Computed values

* cubic PdCa$_{15}$S$_{16}$ (space group Im$\bar{3}$m): DFT (r2SCAN) maximum local magnetic moment 1.09 μB, magnetic polarization J 0.00 T, min(E$_{non}$-FM) − E$_{FM}$ -6 meV per magnetic atom
* tetragonal CrCa$_{15}$S$_{16}$ (space group I4/mmm): DFT (r2SCAN) (remark: the magnetic order is undecided) maximum local magnetic moment 3.60 μB, magnetic polarization J 0.06 T, min(E$_{non}$-FM) − E$_{FM}$ 0.0 meV per magnetic atom